Calculated properties

HCl on GaN(0001) terminated by a 3:1 mix of NH2 and NH3 on the top Ga atoms, not dissociated, surface concentration 0.95E14 cm-2 by r2SCAN+rVV10 (remark: the slab has an unscreened polarization field; at best metastable, as a reacted form is lower in r2SCAN+rVV10) → net Bader charge on the adsorbate -0.01 e, vacuum level shift on adsorption -0.34 eV
SiMeCl3 adsorbed on α-quartz SiO2(0001) with 9.7 geminal silanols per nm², not dissociated, surface concentration 0.70E14 cm-2 by r2SCAN+rVV10 → net Bader charge on the adsorbate 0.01 e, vacuum level shift on adsorption 0.01 eV
reactant complex of the gas-phase reaction MoH2Cp2 + Si(OH)4 → MoH2(OSi(OH)3)Cp + CpH, singlet; second reactant: a molecular model of a silanol, in a model with no Si-H; surface modeled: silica by ωB97X-D3(BJ) → entropy at 298 K and 1 bar relative to the separated reactants -156.9 J/(mol K), total Hirshfeld charge on the first reactant's atoms 0.07 e
wurtzite GaN with Y on 16.7% of the cation sites, (0001) film at -3% biaxial strain, one quasi-random Ga40Y8N48 cell by r2SCAN+rVV10 → volume per cation site 23.61 Å³, c/a ratio 1.686, mean internal parameter u 0.3714, mean in-plane stress (positive if tensile) -10.8 GPa